DFT results

At the transition-state theory on rev-vdW-DF2//r2SCAN+rVV10 (no better than guessing on published processes) level, the initial uptake of MoCl5 after the inhibitor bis(dimethylamino)dimethylsilane (100 Pa; a layer with a one-molecule gap in each cell wherever it stays, which leaves SiOCH with none) on bare Mo(110) versus methylated amorphous SiO<sub>2</sub> (a model of SiOCH), with 2.8 Si-CH<sub>3</sub> and 1.4 OH per nm² (under 10 Pa of precursor) (remark: this method missed its lab check on sticking probabilities; first steps on ideal surfaces, not a film's selectivity; one patch of a glass that a learned potential made; the slab may have a lower form; this approach missed its lab check on selectivity; uptake on Mo(110) is rough) shows a log10 of the uptake selectivity for Mo(110) over SiOCH (ratio of rates) at 250 °C of 4.2, a log10 of the uptake selectivity for Mo(110) over SiOCH (ratio of rates) at 400 °C of 4.3 and a log10 of the uptake selectivity for Mo(110) over SiOCH (ratio of rates) at 550 °C of 4.4.